{"formula": "CH3CH(CH3)NCCH2* → CH3C(CH3)NCCH2* + H* step on a η2-CuAl(001) slab with Al/Cu termination, Miller indices referred to axes b < c < a", "xc": "harmonic transition-state theory on optB88-vdW//rev-vdW-DF2", "remark": "the same calculation in rev-vdW-DF2 missed its lab check on barriers", "log10 of the forward rate constant in s⁻¹ (200 °C)": 5.0, "log10 of the forward rate constant in s⁻¹ (300 °C)": 6.5, "log10 of the forward rate constant in s⁻¹ (400 °C)": 7.5, "log10 of the backward rate constant in s⁻¹ (300 °C, per site at unit coverages)": 10.0, "log10 of the reaction probability per collision from the gas (300 °C)": 0.0}